Calculated properties

| compound | space group | theory | lowest optical phonon at the zone centre (negative if imaginary) [cm⁻¹] |
|---|---|---|---|
| CuNCO | Cmcm, no. 63 | MACE-MPA-0+D3(BJ) (machine-learned potential) | -126.1 |